Calculated properties

Task: estimate the PBEsol result for SrIrCuZn in R3m (uniaxially strained by -0.5% along [1-100]) (remark: without LO-TO splitting).
Answer: ω_max(Γ) 249 cm⁻¹